## InGaZnO4 (amorphous, quench rate = 3 K/ps), O atom (bonded to 2 In and 1 Ga; to 2 In, 1 Ga and 1 Zn without the defect; 2.96 Å from the defect) at interstitial H (charge -1; as H on metal; nearest metals Zn at 1.5 Å, Ga at 2.5 Å, Ga at 2.7 Å, In at 2.9 Å and Ga at 3.0 Å)
HSE06 on r²SCAN geometries results
remark: such values missed their lab check; a learned potential made the glass; usually not the lowest form at this charge; includes a lasting rearrangement of the glass
¹⁷O NMR quadrupolar coupling parameter C_Q: 5.01 MHz